DFT results

Compound; Symmetry; Case; Theory; Density of electronic states g(E) within roughly 0.4 eV on either side of the Fermi level [states/eV per atom]
ScCoPdZn; F4̄3m, cubic; neutral Sc-on-Zn antisite defect (ScZn), 32-atom supercell; HSE; 0.382